Computed values

Crystal, Space group, System, Method, In nearest-neighbour distance at the dislocation core (q = +1) [Å], Löwdin atomic charge of In at the dislocation core (defect charge state +1) [e], Lowest-energy site to core center distance (q = +1) [Å], ΔV/V (Voronoi) of its most favorable site in the clean core (q = +1) [%]
CdTe, "F-43m, no. 216", "In substituting for Cd at the Cd core of a 30° Shockley partial, Burgers vector 1/6⟨112⟩, line along ⟨110⟩, glide plane (111), core structure: glide set, unreconstructed, one defect per 18.5 Å of line", r2SCAN, 2.80, 0.18, 6.4, -1.2